| Compound | Case | Method | Bader effective charge of carbon in the ground state [e] | Bader charge on C in the core-hole state, including the charge of the hole [e] | ΔN_Bader of the adsorbate (core-hole state minus ground state, overestimates charge transfer) |
|---|---|---|---|---|---|
| 0.25 ML O(hcp)/Ru(0001)-(2×2) | C atom (bonded to H, N and C; one of 2 alike) of intact adsorbed pyridine, 0.99 nm⁻² coverage | r²SCAN on r²SCAN+rVV10 geometries | 0.49 | -0.76 | 0.77 |